Computed values

Tl₂Pb₂O₃ [I2₁3] | DFT-r2SCAN | mh* along the heaviest direction 1.00 mₑ | VB1–VB2 splitting at the VBM 1.00 eV | smallest splitting between the lowest and next conduction bands near the conduction band minimum 0.00 eV | minimum energy spacing between the highest and second-highest valence bands near the band edge 0.74 eV | abs(Ec↑ − Ec↓) 0.00 eV | energy separation between the VBM and the opposite-spin valence band edge 0.00 eV
SrCaInN [P4/nmm] | r2SCAN+rVV10 | E_form -0.60 eV atom⁻¹
Bi₂InS₄Cl [C2/m] | r2SCAN, of the electrons alone, at long wavelengths | birefringence δ 0.264 | index of refraction (n) 3.014
Sr₄N₂Te [P2/m] | r2SCAN+rVV10 | mean atomic volume 28.8 Å³ per atom